[QSGW] tetragonal BaSnCl₄ (P4/mmm, No. 123): calculated lowest direct bandgap = 6.099 eV
[HSE12] rhombohedral CsZn₄P₃ (R-3m, No. 166): calculated lowest direct bandgap = 1.562 eV
[HSE06] orthorhombic RbKC₂O₂ (Cmcm, No. 63), uniaxial strain ε = -1.5% along [010]: calculated lowest direct bandgap = 3.470 eV, strain energy Es = 1.271 meV atom⁻¹, uniaxial stress (tension positive) = -1.300 GPa
[r²SCAN] tetragonal PbLa₂Nb₂O₉ (I4/mmm, No. 139): calculated lowest direct bandgap = 2.203 eV